Crystal & System & Functional & Remark & ¹⁷O quadrupolar coupling constant C_Q [MHz] \\
\hline
low-density amorphous InGaZnO$_4$ (5.53 g/cm³) & O atom (bonded to 1 In and 2 Ga at 1.85 to 2.28 Å), defect-free, quenched sample 4 & LAK on r2SCAN geometries & such values missed their lab check; a learned potential made the glass & 5.28 \\